First-principles data

Within B3LYP-D4/C-PCM, the second intermediate in the aqueous cleavage of the Si-N bond of Si(NHSiH₃)₂(NH₂)-NHSiH₃ (a cluster model of silicon nitride) by H₃PO₄ with H₃O⁺ (3 further explicit waters, etchant at 1 mol/L, its parts already together, associative path; at this point: adduct) is found to have a Si–N(leaving group) distance of 2.026 Å, a Si–O distance to the incoming group of 1.686 Å and an angle subtended at the central atom by the added group and the leaving group of 86 deg. the second intermediate (Int2) in aqueous HF/H₃O⁺ cleavage of the Si-N bond in the SiF₃-N(CH₃)₂ SiCN cluster model (3 further explicit waters, etchant at 1 mol/L, its parts already together, associative path; at this point: adduct) was studied in B3LYP-D4/C-PCM, where its Si–N(leaving group) distance equals 1.939 Å, its Si–O distance to the incoming group equals 1.880 Å and its angle subtended at the central atom by the added group and the leaving group equals 176 deg.